Simulation summary

Crystal; System; Functional; Remark; Outward kinetic energy left to the ZnF2 once it has escaped (estimated after a recoil of 5.727 eV) [eV]; Outward kinetic energy left to the ZnF2 once it has escaped (estimated after a recoil of 5.965 eV) [eV]; Outward kinetic energy left to the ZnF2 once it has escaped (estimated after a recoil of 7.243 eV) [eV]; Outward kinetic energy left to the ZnF2 once it has escaped (estimated after a recoil of 11.89 eV) [eV]
fluorinated wurtzite ZnO(0001), with 5.6 bridging F per nm²; recoil ejection of Zn from the surface, kick along the outward normal to the Zn atom, which has 3 Zn-O and 2 Zn-F bonds to the surface and lies 1.10 Å below the highest atom, 1.08 nm² cell at 0 K; r2SCAN molecular dynamics; not checked against measurements; 0.05; 0.31; 1.46; 4.83